Calculated properties

Q: What does PBEsol ΔSCF on r2SCAN geometries give for Ga on Si's site next to Te on Si's site in diamond cubic Si in Fd-3m (charge +1, atom: Te with 3 Si at 2.60 Å and 1 Ga at 2.72 Å, part of the defect) (remark: such values missed their lab check, which had only other elements; one k-point can split like atoms by about 0.3 eV; less sure, as charge may have moved towards the hole)?
A: The Te 3d XPS chemical shift vs. Te on the Si site (q = +2) is -0.54 eV.